compound & symmetry & case & functional & remark & result \\
\hline
monoclinic zirconium(IV) oxide & P2$_{1}$/c, #14 & N-Ti pair (N$_\text{O}$–Ti$_\text{Zr}$), q = 0, S = 1/2, 3-fold coordinated O site with a mean Zr–O distance of 2.09 Å, approximate C1 symmetry & r2SCAN on HSE06 geometries & this charge is never the stable one & total spin population on the N atoms 0.83 electrons; total spin population on the O atoms 0.20 electrons; total spin population on the Ti atoms -0.03 electrons; total spin population on the Zr atoms -0.01 electrons \\
beta-trisilicon tetranitride & P6$_{3}$/m, #176 & substitutional Pb on the Si site, net charge -1, electron spin 1/2, roughly Cs local symmetry & r2SCAN on HSE06 geometries & this charge is never the stable one & total spin population on the N atoms 0.65 electrons; total spin population on the Pb atoms 0.29 electrons; total spin population on the Si atoms 0.06 electrons \\